First-principles data

At the HSE06 on r2SCAN geometries level, the 96 O atoms in low-density a-InGaZnO4 (ρ = 5.53 g/cm³) (quenched structure 3, no defects) (remark: such values missed their lab check; a learned potential made the glass) shows a mean absolute C_Q(¹⁷O) (all sites) of 4.10 MHz, a mean oxygen-17 quadrupolar coupling magnitude C_Q for the 54 atoms with 3 metal nearest neighbours of 5.11 MHz and a mean oxygen-17 quadrupolar coupling magnitude C_Q for the 40 atoms with 4 metal nearest neighbours of 2.76 MHz.